DFT results

Y4SnBiSe2 (space group P2/m, monoclinic) | r2SCAN+rVV10 | ρ × λ (worst axis) 28.9 ×10⁻¹⁶ Ω m²
Ti6MnIr5 (space group Cmmm, orthorhombic) | r2SCAN | ρ × λ (worst axis) 17.3 ×10⁻¹⁶ Ω m²
TlCu2ZrF8 (space group C2/m, monoclinic) | r2SCAN+U | ρ × λ (worst axis) 627 ×10⁻¹⁶ Ω m² | current spin polarization -100 %
Hf2PN (space group P6_3/mmc, hexagonal) | r2SCAN | ρ × λ (worst axis) 48.8 ×10⁻¹⁶ Ω m²
ScZn2In (space group Ama2) | r2SCAN | ρ × λ (worst axis) 21.2 ×10⁻¹⁶ Ω m²
Zr2VTe4 (space group C2/m, monoclinic) | r2SCAN+rVV10 | ρ × λ (worst axis) 82.1 ×10⁻¹⁶ Ω m²
Zr4Cu3P8 (space group P-4m2) | r2SCAN | ρ × λ (worst axis) 109 ×10⁻¹⁶ Ω m²
TiPd3Au4 (space group Immm, orthorhombic) | r2SCAN | ρ × λ (worst axis) 32.4 ×10⁻¹⁶ Ω m²